1. monoclinic TlFeSe2 (thallium iron selenide) (space group C2/m), uniaxial [010] strain of -2%: LDA (remark: not the ground state; doubtful) calculated band gap 0.00 eV; vs observed: unstrained TlFeSe2 (C2/m): band gap = 0.68 eV (electrical conductivity vs temperature)
2. monoclinic Ga4Te2SeS (space group Pm), uniaxial [010] strain of -1%: rev-vdW-DF2 energy relative to the unstrained cell 0.648 meV/atom, uniaxial stress, positive in tension -0.703 GPa
3. orthorhombic Ca-Ir-Sn compound CaIrSn2 (space group Cmcm), under +3% shear between [010] and [001]: PET-OMat-S (machine-learned potential) energy relative to the unstrained cell 1.992 meV/atom, shear stress 0.913 GPa
4. GdRu2GeC (space group Cmcm): r²SCAN net moment 1.42 μB/atom